Simulation summary

## CH₄(ads) on CH₃-precovered Rh(211) with a CH₃ areal density of 7.5 × 10^14 cm⁻², 1.07 nm² surface supercell
rev-vdW-DF2 results
C-H bond length within the adsorbate: 1.10 Å

## SiH₃CH₃(ads) on (Ni,Si)-terminated NiSi(111) with PF₃(ads) already present at 2.6 nm⁻², 1.16 nm² surface supercell
rev-vdW-DF2 results
C-H bond length within the adsorbate: 1.10 Å
C-Si bond length within the adsorbate: 1.87 Å
longest Si-H bond length within the adsorbate: 1.55 Å